DFT results

| crystal | case | functional | remark | result |
|---|---|---|---|---|
| a-In₂O₃ | O atom (bonded to 3 In; 3.09 Å from the defect) at an O vacancy (charge 0; the missing O was bonded to 3 In; nearest metals In at 1.9 Å, In at 2.4 Å, In at 3.1 Å, In at 3.7 Å and In at 3.8 Å) | r2SCAN meta-GGA | such values missed their lab check; a learned potential made the glass; the structure isn't a minimum in HSE06; it may ionize in a larger cell; includes a lasting rearrangement of the glass | C_Q(¹⁷O) -4.54 MHz; EFG asymmetry parameter η 0.77 |
| the aqueous cleavage of the Si-O bond of Si(OH)2(O⁻)-OSiH3 (a cluster model of SiO2 in an alkali) by water | 3 further explicit waters, in pure water, associative path | ωB97M-V/SMD//B3LYP-D4 | this method missed its lab check; the change with temperature is unreliable | maximum Gibbs energy rise from the reactants or any minimum to a later transition state at 80 °C 53.4 kJ mol⁻¹; common logarithm of the transition-state theory (TST) rate per bond per second in pure water at 80 °C 5.0; maximum Gibbs energy rise from the reactants or any minimum to a later transition state at 160 °C 59.4 kJ mol⁻¹; common logarithm of the transition-state theory (TST) rate per bond per second in pure water at 160 °C 5.8 |
| surface reaction Al(acac)(CH₃)(ads) → Al(CH₃)(ads) + acac(ads) on RhAl(110) with Al/Rh termination | acac: acetylacetonate | harmonic transition-state theory on optB88-vdW//rev-vdW-DF2 | the same calculation in rev-vdW-DF2 missed its lab check on barriers | base-10 logarithm of the forward reaction rate constant in s⁻¹ at 200 °C 1.4; base-10 logarithm of the forward reaction rate constant in s⁻¹ at 300 °C 4.0; base-10 logarithm of the forward reaction rate constant in s⁻¹ at 400 °C 5.8; log10 of the site-normalized backward rate constant in s⁻¹ at unit coverages, 300 °C 10.5 |
| bare W(110) | reaction C2H5S* → C2H5* + S* at a full inhibitor layer of diethyl sulfide (bound by Et2S → C2H5S* + C2H5*; 2.7 per nm²), 1.48 nm² cell | transition-state theory on optB88-vdW//r2SCAN+rVV10 | r2SCAN+rVV10 missed its lab check on layers' densities and losses; the products may lie far above their lowest places | base-10 logarithm of the reverse rate coefficient in s⁻¹ at 250 °C 3.1 |
| a free-standing (111) film of 5 cation layers cut from monoclinic (P21/c) HfO2 | with 5 H2O taken up on each face per 49 Å² cell | r2SCAN on r2SCAN+rVV10 geometries | the same calculation in r2SCAN+rVV10 missed its lab check | surface energy (mean of both faces, relative to the crystal and free H2O at 0 K) -0.44 J/m²; [E(slab + n H₂O) − E(bare slab) − n E(H₂O)]/n -1.167 eV |
| intrinsic fault in the stacking of the (111) planes of a random zincblende Zn₀.₆₆₇Be₀.₃₃₃Se alloy | in the absence of segregation | HSE06 on r2SCAN geometries | the same calculation in r2SCAN missed its lab check | specific fault energy 17.1 mJ/m² |
| B4 zinc oxide | nitrogen–copper complex (NO–CuZn), charge 0, spin 1, about C1 symmetry, nucleus: O with 4 Zn at 1.96 to 1.99 Å, 3.72 Å from the atom with the most spin | PBEsol on HSE06 geometries | - | ¹⁷O isotropic hyperfine coupling constant -1.65 MHz; axial component of the ¹⁷O hyperfine tensor, (A∥ − A_iso)/2 -2.25 MHz; ¹⁷O C_Q -0.39 MHz; Voronoi atomic spin population ρ 0.024 electrons |
| the (31-41) twin boundary in hcp Re | - | r2SCAN meta-GGA | - | smallest distance between two Re atoms 2.45 Å |